Calculated properties

the study of a defect (r2SCAN, along one configuration coordinate) gives Ni on B's site in AgBO2 (Cc) a width of the defect's emission band at half its height, at 300 K of 0.52 eV and a defect's Huang-Rhys factor of 10.1.
r²SCAN predicts that the (11-20) surface of Ag24S8ClF7 (No. 146) (remark: may be polar) has a surface energy of 0.3 J/m2.
r²SCAN gives the (100) surface of Ag16Mg8Ge7O28(CO4) (No. 82) (remark: perhaps lowered by a distortion) a surface energy of 1.1 J/m2.
r²SCAN predicts that the (131) surface of MnFe6Co5 (No. 65) has a work function of 4.2 eV.